## Si(100)-(2×1), with one OH and one H on each dimer, and every OH on the same side of the row, O atom (bonded to C and Ti; one of 4 alike) of intact adsorbed Ti(OMe)4, coverage 0.85 per nm²
PBEsol ΔSCF on r2SCAN+rVV10 geometries results
remark: not checked against measurements; the surface is metastable, as it has a lower form; at best metastable, as a reacted form is lower
core-level O 1s binding-energy shift (relative to O bonded to C and Ti in gaseous Ti(OMe)4): -1.25 eV

## a-HfO2 on a-InGa3Zn2O8, O atom (bonded to 1 H at 0.96 Å and 2 Ga at 1.86 to 1.99 Å; bonded to the added H; 3.7 Å into the amorphous InGa3Zn2O8 from the interface) at an O vacancy with added H (charge +3; 4.2 Å into the amorphous InGa3Zn2O8 from the interface) in a stack
r2SCAN ΔSCF on HSE06 geometries results
remark: atoms' shifts narrowly missed their lab check; one small model of the interface; includes a wider rearrangement of the stack; atoms move off their sites; the passivant doesn't stay bonded at the defect
O 1s chemical shift from the average binding energy in the bulk-like region of the amorphous InGa3Zn2O8 in the absence of the defect: 2.05 eV